Formula  Space group  Method  Computed electronic band gap [eV]
monoclinic Sc$_{2}$AlGa$_{3}$N$_{6}$  #8  PBE0+D3(BJ)  3.8